Calculated properties

With r2SCAN meta-GGA, we obtain for Zr2Ta2NbCo in C2/m a volume per atom of 18.6 Å³/atom.